Computed values

Formula	Symmetry	Theory	Heat of formation [eV atom⁻¹]	experiment
Sc4Zr3Pt8	Pm-3m, #221	r2SCAN	-1.07	-
Mn3FeCo4As2	I4/mmm	r2SCAN	-0.26	-
Zn8Be23GeTe32	P-42m, #111	r2SCANh	-0.48	-
LiSrCaAlO4	P2_1, #4	r2SCAN+rVV10	-3.02	-
La3O	R-3c, #167	r2SCAN	-1.47	-
Ba7Ca8AgO16	Pm, #6	r2SCAN	-2.74	-
LaGdUO6	P21/m	r2SCAN	-3.66	-
CaGe	Cmcm, #63	r2SCAN	-0.76	-
Li7Ge2B3O12	I-4, #82	B3LYP	-2.34	-
NiZrTe	P-3m1, #164	r2SCAN	-0.62	-
Lu3V8PO24	P1	HSE06	-2.69	-
Rb6Cu3MnTa2Se4S8	Fddd, #70	r2SCAN	-1.14	-
AlVSi7O18	P1, #1	r2SCAN+rVV10	-2.99	-
NbSi2N4	P6_3/mmc, #194	r2SCAN	-1.15	-
V4AlSi2As5	Cmm2, #35	r2SCAN	-0.31	-
IrCd4	Im-3m	r2SCAN	-0.04	-
Ca7PtGa16Se16S16	P2	r2SCANh	-1.18	-
Ca4ZnO5	I4, #79	r2SCANh	-2.84	-
HfTaCo5Ni	Immm, #71	r2SCAN	-0.13	-
Zr3O3N2	P-1, #2	PBEsol	-2.69	-
Ni2SiO4 olivine	-	HSE06	-2.12	formation enthalpy -1400.8 kJ/mol, or -2.074 eV/atom (orthorhombic, 298 K)
NiV2O6	C2/m, #12	r2SCAN+U	-2.09	-
K3NaSn4O6	R3, #146	r2SCAN+rVV10	-1.60	-
K3Co2Se3F	Amm2, #38	r2SCAN+rVV10	-1.05	-
Fe9O10	P-1, #2	r2SCAN+U	-1.47	-
CsAl2SbTe2	P-4m2, #115	HSE06+D3	-0.66	-
K15Ga7Al8O28(NH2)F3	P1, #1	HSE06	-2.27	-
WNi3P12	R-3, #148	r2SCAN	-0.25	-
Sc3WRu4	R-3m, #166	r2SCAN	-0.54	-
LaAl4C3N	Cm	r2SCAN	-0.60	-
Zr3Te2	I4/mmm, #139	LDA	-0.76	-
TlZr2AsSe2	R3m, #160	r2SCAN+rVV10	-1.26	-